Simulation summary

- near-interface Ga dangling bond with three N back-bonds at SiO2 on both polar faces of Al0.25Ga0.75N, 0.6 Å into the Al0.25Ga0.75N from interface 1, the metal face, (0001), of Al0.25Ga0.75N against SiO2, total charge 0, reaction: among the atoms of Ga-H + HF, a step that breaks Ga-H and O-H and forms Al-F, Ga-O, Ga-O and H-H: RPBE (remark: one path at one site in one model; a more direct path may be much lower; may include a change elsewhere in the stack; more than one step, with one saddle converged; not checked against measurements) energy of the activated complex (ref. charge-neutral passivated site alone and free HF) 0.42 eV